Simulation summary

formula; system; theory; intrinsic atomic orbital charge summed over the explicit outer waters [e]
aqueous [ZnF3(OH)(H2O)]²⁻; trigonal bipyramidal, singlet; ωB97M-V/SMD//B3LYP-D4 with 12 explicit outer waters; -0.68
aqueous species Ru(C3H6NO2)(H2O)4²⁺; "octahedral, doublet, ligand bound by 1 amine N and 1 carboxyl O; ligand, in any protonation state: L-alaninate"; ωB97M-V/SMD//B3LYP-D4 with 12 explicit outer waters; 0.61
water-solvated [Fe(NO3)3(H2O)2] complex; "pentagonal bipyramidal, sextet, ligand bound by 5 O; ligand, in any protonation state: nitrate"; ωB97M-V/SMD//B3LYP-D4 with 12 explicit outer waters; 0.27
[CeCl(OH)(H2O)6]⁺(aq); dodecahedral, doublet; ωB97M-V/SMD//B3LYP-D4 with 12 explicit outer waters; 0.18
[MnF6]³⁻(aq); octahedral, quintet; ωB97M-V/SMD//B3LYP-D4 with 12 explicit outer waters; -0.72
aqueous species Co(C3H3NS)(H2O)5²⁺; "octahedral, quartet, ligand bound by 1 ring N; ligand, in any protonation state: thiazole"; ωB97M-V/SMD//B3LYP-D4 with 12 explicit outer waters; 0.53
[WO2(HPO4)(OH)(H2O)2]- in aqueous media; "octahedral, singlet, ligand bound by 1 phosphoryl O, protonated at phosphoryl O; ligand, in any protonation state: phosphate"; ωB97M-V/SMD//B3LYP-D4 with 12 explicit outer waters; -0.05
In(NH2OH)(H2O)5³⁺ (aq); "octahedral, singlet, ligand bound by 1 O on N, protonated at amine N; ligand, in any protonation state: hydroxylamine"; ωB97M-V/SMD//B3LYP-D4 with 12 explicit outer waters; 0.92
[CrF(OH)(H2O)4]⁺(aq); octahedral, quartet; ωB97M-V/SMD//B3LYP-D4 with 12 explicit outer waters; 0.34
[Cu(C5H7O2)(OH)]- in aqueous media; "T-shaped, singlet, ligand bound by 2 carbonyl O; ligand, in any protonation state: acetylacetonate"; ωB97M-V/SMD//B3LYP-D4 with 12 explicit outer waters; -0.42
water-solvated [GaF2(OH)(H2O)3] complex; octahedral, singlet; ωB97M-V/SMD//B3LYP-D4 with 12 explicit outer waters; 0.06
water-solvated [Pb(C4H4O6)(H2O)2] complex; "square pyramidal, singlet, ligand bound by 1 alcohol OH and 2 carboxyl O, protonated at alcohol O and coordinated alcohol O; ligand, in any protonation state: L-tartrate"; ωB97M-V/SMD//B3LYP-D4 with 12 explicit outer waters; -0.18
aqueous species InI(H2O)5²⁺; octahedral, singlet; ωB97M-V/SMD//B3LYP-D4 with 12 explicit outer waters; 0.80
aqueous [Ge(C2H4NO2)(OH)5]²⁻; "octahedral, singlet, ligand bound by 1 amine N; ligand, in any protonation state: glycinate"; ωB97M-V/SMD//B3LYP-D4 with 12 explicit outer waters; -0.79
aqueous [Ti(C2H4NO2)(OH)3(H2O)]; "octahedral, singlet, ligand bound by 1 amine N and 1 carboxyl O; ligand, in any protonation state: glycinate"; ωB97M-V/SMD//B3LYP-D4 with 12 explicit outer waters; 0.06
aqueous species In(C2H4NO2)(H2O)4²⁺; "octahedral, singlet, ligand bound by 1 amine N and 1 carboxyl O; ligand, in any protonation state: glycinate"; ωB97M-V/SMD//B3LYP-D4 with 12 explicit outer waters; 0.68